DFT results

With DD-r2SCANH, we obtain for wurtzite AlN (P63mc) a theoretical VBM–CBM gap of 6.65 eV. In the lab, it shows a band gap of 6.2 eV (2H, direct).
With DFT-r2SCAN, we obtain for Nb3WB4 (Amm2) a theoretical VBM–CBM gap of 0.00 eV.
Calculations on Si39C41 (I-4) with DFT-HSE06 yield a theoretical VBM–CBM gap of 2.22 eV.
With DFT-r2SCAN, we obtain for Ni3CoO6 (No. 2) a theoretical VBM–CBM gap of 0.00 eV.
Calculations on normal spinel Mg2SnO4 (Fd-3m) with DFT-HSE06 yield a theoretical VBM–CBM gap of 3.83 eV.
With DFT-r2SCAN, we obtain for Nb2Ni8TlBi2 (No. 139) a theoretical VBM–CBM gap of 0.00 eV.
Calculations on Rb2HgSe (No. 225) with DFT-HSE06 yield a theoretical VBM–CBM gap of 2.66 eV.
Calculations on CsTi3O6 (No. 12) with DFT-PBEsol yield a theoretical VBM–CBM gap of 0.00 eV.
With DFT-HSE06, we obtain for NdY3S6 (P21/m) (remark: 4f levels left out) a theoretical VBM–CBM gap of 1.40 eV.
With DFT-HSE06, we obtain for SrLaMgTaO6 (No. 4) a theoretical VBM–CBM gap of 5.94 eV.
Calculations on KCdAlP2 (No. 10) with DFT-HSE06 yield a theoretical VBM–CBM gap of 1.90 eV.
Calculations on BaMgCdTe3 (No. 63) with G0W0 with spin-orbit coupling yield a theoretical VBM–CBM gap of 2.10 eV.